Simulation summary

| Formula | Case | Theory | Remark | Electron affinity (EA) [eV] |
|---|---|---|---|---|
| WSeTe | isolated sheet, uniaxial ΔL/L_0 = +2% along the in-plane direction orthogonal to a shortest lattice vector | GGA-PBEsol | - | 3.5 |
| VNbS4 | sheet | rSCAN | - | 6.0 |
| InSe | isolated sheet | PW91 | - | 4.6 |
| MoSe2 | isolated sheet | HSEsol | - | 3.9 |
| YBiTa2O4S4 | sheet | HSE | doubtful | 2.8 |
| PbTiBr6 | sheet, +1.6% uniaxial strain along a shortest lattice vector | HSE | - | 4.8 |
| NbOBrI | sheet, +1.5% biaxial strain in its plane | LAK | - | 4.6 |
| ZrSe2 | isolated sheet | r²SCAN | - | 5.1 |
| ZrS2 | isolated sheet | r²SCAN | - | 5.2 |
| MoWO6 | isolated sheet | GGA-PBE | doubtful | 7.4 |
| GeSnI4 | sheet, -1.5% biaxial strain in its plane | PBE+D3(BJ) | - | 3.8 |
| GeS | isolated sheet, uniaxial ΔL/L_0 = -1.2% along the in-plane direction orthogonal to a shortest lattice vector | GGA-PBE | - | 3.2 |
| BiSbS3 | isolated sheet | r²SCAN | doubtful | 5.2 |
| MoW2S4Se2 | isolated sheet, under an in-plane biaxial strain of +3% | LDA | doubtful | 4.7 |
| BN | isolated sheet | GGA-PBE | - | 1.1 |
| MoSSe | isolated sheet | GGA-PBEsol | doubtful | 3.6 |
| Sn2SSe | isolated sheet | GGA-PBE | doubtful: the k-points may have missed a band edge, or a crossing of bands | 3.4 |
| NiO8Cl2 | isolated sheet | PBEsol+U | - | 4.7 |
| Ge2MoCrTe6 | isolated sheet, uniaxial ΔL/L_0 = +2% along the in-plane direction orthogonal to a shortest lattice vector | GGA-PBE | - | 4.8 |
| MoWS4 | isolated sheet, uniaxial ΔL/L_0 = +0.75% along the in-plane direction orthogonal to a shortest lattice vector | GGA-PBEsol | - | 4.0 |
| Mo2SSe3 | isolated sheet | WC | doubtful | 4.1 |
| Tl2O | isolated sheet, under an in-plane biaxial strain of -1.5% | GGA-PBE | - | 3.8 |
| SnSiS2Se2 | isolated sheet, under an in-plane biaxial strain of +6% | r2SCAN+D3(BJ) | doubtful | 6.1 |
| ScBCO | isolated sheet | LDA | doubtful | 4.5 |